First-principles data

amorphous La2Si2O7 network, one Ne atom, at one cell's bottleneck, in a ring of 4 La and 4 O atoms, centred 1.61 Å from the nearest atom of the undisturbed glass, closest contact Ne to O 2.23 Å by transition-state theory on r2SCAN+rVV10 (remark: not checked against measurements; a learned potential made the glass; bonds of the glass change; uncertain by an order of magnitude or more; a real film may be far more permeable) → log10 of the permeability in mol/(m s Pa) (that cell's, dilute gas, 25 °C) -37.5, log10 of the permeability in mol/(m s Pa) (that cell's, dilute gas, 200 °C) -28.7, log10 of the permeability in mol/(m s Pa) (that cell's, dilute gas, 400 °C) -24.2, log10 of the permeability in mol/(m s Pa) (that cell's, dilute gas, 900 °C) -19.7
amorphous TiSi2O6 network, one N2 molecule by transition-state theory on PBE0-D3(BJ) on r2SCAN+rVV10 geometries (remark: not checked against measurements; a learned potential made the glass; uncertain by an order of magnitude or more; a real film may be far more permeable) → log10 of the permeability in mol/(m s Pa) (dilute gas, 25 °C, median over 5 cells) -35.9, log10 of the permeability in mol/(m s Pa) (dilute gas, 200 °C, median over 5 cells) -28.2, log10 of the permeability in mol/(m s Pa) (dilute gas, 400 °C, median over 5 cells) -24.3, log10 of the permeability in mol/(m s Pa) (dilute gas, 900 °C, median over 5 cells) -20.3